DFT results

- KTa₄C₂N₄ [P2₁/m]: DFT-r2SCAN shear modulus 48 GPa, modulus of elasticity 125 GPa
- InAl₂SbAs₂ [Cmc2₁]: r2SCAN+rVV10 shear modulus 34 GPa, modulus of elasticity 87 GPa
- LaPaB₄C₂ [R-3m]: DFT-r2SCAN shear modulus 122 GPa, modulus of elasticity 295 GPa
- K₁₆Cd₈Te₁₅ [C2]: r2SCAN+rVV10 shear modulus 7 GPa, modulus of elasticity 18 GPa
- Ca₃Al₇Si₅ [P31m]: DFT-r2SCAN shear modulus 33 GPa, modulus of elasticity 84 GPa
- Fe₂Ge [Pbcm]: DFT-r2SCAN shear modulus 35 GPa, modulus of elasticity 96 GPa
- CsZr₃Se₆ [C2/m]: DFT-r2SCAN shear modulus 14 GPa, modulus of elasticity 35 GPa
- half-Heusler TaPtGa: DFT-r2SCAN shear modulus 79 GPa, modulus of elasticity 208 GPa
- Lu2RuAl [Fm-3m]: DFT-r2SCAN shear modulus 42.9 GPa, modulus of elasticity 113 GPa
- Sc₂V₂C₃ [C2/m]: DFT-r2SCAN shear modulus 128 GPa, modulus of elasticity 307 GPa
- Co₈Ir₁₅Zn₉ [P3m1]: DFT-r2SCAN shear modulus 115 GPa, modulus of elasticity 299 GPa
- Li2BaBi4O12 [C2/m]: r2SCAN+rVV10 shear modulus 36 GPa, modulus of elasticity 93 GPa
- LaNi2In2 [C2/m]: DFT-PBEsol shear modulus 30 GPa, modulus of elasticity 81 GPa
- K₆Ir₂O₉ [Pmmn]: DFT-r2SCAN shear modulus 18 GPa, modulus of elasticity 45 GPa
- Mg₃Ag₈Be [Amm2]: DFT-PBEsol shear modulus 21 GPa, modulus of elasticity 58 GPa
- CsIr2As2 [I4/mmm]: r2SCAN+rVV10 shear modulus 44 GPa, modulus of elasticity 108 GPa
- nickel(III) oxide [R-3]: r2SCAN+U shear modulus 107 GPa, modulus of elasticity 275 GPa
- CsPa₃O₂N₄ [C2/m]: r2SCAN+rVV10 shear modulus 38 GPa, modulus of elasticity 101 GPa
- Ba2Gd2W6Si6C3I [P4/mmm]: DFT-r2SCAN shear modulus 39 GPa, modulus of elasticity 104 GPa
- CsSe₃S₃ [P1]: r2SCAN+rVV10 shear modulus 5 GPa, modulus of elasticity 12 GPa
- La₂UO₆ [P2₁2₁2₁]: DFT-r2SCAN shear modulus 37 GPa, modulus of elasticity 100 GPa
- Si₄₁C₃₉ [Cm]: DFT-r2SCAN shear modulus 193 GPa, modulus of elasticity 449 GPa
- Sc3Hf2Sn3 [Cmcm]: DFT-r2SCAN shear modulus 58 GPa, modulus of elasticity 144 GPa
- Ti₃RuO₈ [Immm]: DFT-r2SCAN shear modulus 110 GPa, modulus of elasticity 286 GPa
- Ir₃Sb₃Te₈ [Cmcm]: DFT-r2SCAN shear modulus 14 GPa, modulus of elasticity 36 GPa
- Ti₄PtAuC₃ [P2₁/m]: DFT-r2SCAN shear modulus 102 GPa, modulus of elasticity 262 GPa
- magnesium telluride [R-3]: r2SCAN+rVV10 shear modulus 8 GPa, modulus of elasticity 22 GPa
- RhSbS [P2₁3]: r2SCAN+rVV10 shear modulus 83 GPa, modulus of elasticity 207 GPa
- SnPBr [I4₁/a]: r2SCAN+rVV10 shear modulus 9 GPa, modulus of elasticity 23 GPa
- SnNbS₂ [P6₃/mmc]: DFT-r2SCAN shear modulus 33 GPa, modulus of elasticity 87 GPa
- ScHf8TiN12 [P-1]: DFT-r2SCAN shear modulus 142 GPa, modulus of elasticity 352 GPa
- scandium monosulfide [P6₃/mmc]: DFT-PBEsol shear modulus 69 GPa, modulus of elasticity 172 GPa